## Sr4OCl6 (space group P6_3mc, hexagonal)
DFT (r2SCAN) results
ΔH_f: -2.93 eV atom⁻¹

## Sc4GeS2 (space group Cmcm, orthorhombic)
DFT (r2SCAN) results
ΔH_f: -1.54 eV atom⁻¹

## Fe2GeO4 (space group Fd-3m, cubic)
hybrid DFT (HSE06) results
ΔH_f: -1.68 eV atom⁻¹

## Ag4Sb2O5 (space group Pnna, orthorhombic)
DFT (r2SCAN) results
ΔH_f: -0.75 eV atom⁻¹

## ordered Hf0.5Zr0.5O2 (space group P2_1, monoclinic)
hybrid DFT (HSE06) results
ΔH_f: -3.60 eV atom⁻¹

## LaIr2Ga3 (space group Cmcm, orthorhombic)
DFT (r2SCAN) results
ΔH_f: -0.75 eV atom⁻¹

## Sr2AuN (space group Cmcm, orthorhombic)
DFT (r2SCAN) results
ΔH_f: -0.75 eV atom⁻¹

## LiTcO4 (space group P2_1/c, monoclinic)
r2SCAN+rVV10 results
ΔH_f: -1.80 eV atom⁻¹